{"formula": "Y3Cu4Si2", "sg": "C2/m", "case": "neutral Cu vacancy (next to 1 Cu and 2 Si), 27-atom cell", "xc": "r2SCAN meta-GGA", "DOS near EF (about ±0.4 eV) [states/eV per atom]": 0.446}
{"formula": "Ti10AuSb5", "sg": "C2", "xc": "r2SCAN+SOC", "DOS near EF (about ±0.4 eV) [states/eV per atom]": 0.842}
{"formula": "Ba3Sr2Al5Sn", "sg": "P-6m2, No. 187", "xc": "HSE06 hybrid DFT", "DOS near EF (about ±0.4 eV) [states/eV per atom]": 0.332}
{"formula": "Ta3Nb2Fe", "sg": "Cmmm, No. 65", "case": "neutral Ta monovacancy (V_Ta) (next to 2 Fe, 6 Nb and 6 Ta), supercell of 24 atoms", "xc": "HSE03", "DOS near EF (about ±0.4 eV) [states/eV per atom]": 0.960, "spin polarisation near the Fermi level [%]": 2.85, "total magnetization of the cell [μ_B]": 6.657, "maximum local spin moment [μ_B]": 3.028}
{"formula": "YMnCo4", "sg": "#216", "case": "neutral Y antisite on the Mn site, 24-atom supercell", "xc": "DFT (PBEsol)", "DOS near EF (about ±0.4 eV) [states/eV per atom]": 1.125, "spin polarisation near the Fermi level [%]": -50.90, "total magnetization of the cell [μ_B]": 30.37, "maximum local spin moment [μ_B]": 3.656}
{"formula": "TiMoN", "sg": "P4/nmm, No. 129", "xc": "vdW-DF-C09", "DOS near EF (about ±0.4 eV) [states/eV per atom]": 0.567}
{"formula": "Sr2TiAlO6", "sg": "Fm-3m, No. 225", "case": "neutral Sr monovacancy (V_Sr), supercell of 40 atoms", "xc": "DFT (PBEsol)", "DOS near EF (about ±0.4 eV) [states/eV per atom]": 0.649}
{"formula": "Fe5Pt3Ni2", "sg": "P4/mmm, No. 123", "case": "Pd replacing Ni (Pd_Ni), Pd doping level: 25%", "xc": "rMS-RPBEl", "DOS near EF (about ±0.4 eV) [states/eV per atom]": 0.661, "spin polarisation near the Fermi level [%]": -44.69, "total magnetization of the cell [μ_B]": 33.59, "maximum local spin moment [μ_B]": 2.996}
{"formula": "1T-VS2", "case": "Te replacing vanadium (Te_V), Te doping level: 11.1%", "xc": "DFT-LDA", "DOS near EF (about ±0.4 eV) [states/eV per atom]": 0.712, "total magnetization of the cell [μ_B]": 0.000, "maximum local spin moment [μ_B]": 0.000}
{"formula": "Ca2Ag", "sg": "Pnma, No. 62", "xc": "optPBE-vdW", "DOS near EF (about ±0.4 eV) [states/eV per atom]": 0.841}
{"formula": "TiNbRh6In4", "sg": "I4/mmm", "xc": "r2SCAN meta-GGA", "DOS near EF (about ±0.4 eV) [states/eV per atom]": 0.669, "isotropic shear modulus μ (Hill approximation) [GPa]": 42.61, "Hill Young's modulus EH [GPa]": 118.1, "mixing enthalpy with respect to P4/mmm TiRh3In2 and P4/mmm NbRh3In2 [meV per atom]": 16.73, "ν (Hill average)": 0.386, "polycrystalline P-wave velocity [km/s]": 4.709}
{"formula": "ordered Ta0.5Nb1.5CN", "sg": "P-6m2, No. 187", "case": "neutral Nb monovacancy (V_Nb) (next to 3 C and 3 N), supercell of 32 atoms", "xc": "DFT (PBEsol)", "DOS near EF (about ±0.4 eV) [states/eV per atom]": 0.330}
{"formula": "CrRh6Ga", "sg": "P4/mmm, No. 123", "case": "neutral Ga antisite on the Rh site (Ga_Rh) (next to 4 Ga and 8 Rh), supercell of 32 atoms", "xc": "DFT (PBEsol)", "DOS near EF (about ±0.4 eV) [states/eV per atom]": 0.884, "spin polarisation near the Fermi level [%]": 11.38, "total magnetization of the cell [μ_B]": 2.389, "maximum local spin moment [μ_B]": 0.976}
{"formula": "YPt2Al3", "sg": "P-3m1, No. 164", "xc": "optB86b-vdW", "remark": "doubtful", "DOS near EF (about ±0.4 eV) [states/eV per atom]": 0.388}
{"formula": "Ti5Te8", "sg": "C2/m, No. 12", "case": "neutral Ti monovacancy (V_Ti) (7-fold site), supercell of 26 atoms", "xc": "DFT (PBEsol)", "DOS near EF (about ±0.4 eV) [states/eV per atom]": 0.617}
{"formula": "LaIrCoSi2", "sg": "I-4m2, No. 119", "case": "Ni replacing Co (Ni_Co), substitution level 1/5", "xc": "DFT (PBEsol)", "DOS near EF (about ±0.4 eV) [states/eV per atom]": 0.603}